First-principles data

- alpha-Al₂O₃, substitutional arsenic impurity at the oxygen site, N↑ − N↓ equivalent to 0 μB at q = +3 and 1 μB at q = +2, higher-lying local minimum at q = +3: HISS (remark: it has rearranged away from the named sites; one charge is never the lowest (negative U)) generalized coordinate change ΔQ, charge states +3/+2 3.81 amu^½ Å, maximum atomic displacement between charge states +3 and +2 0.36 Å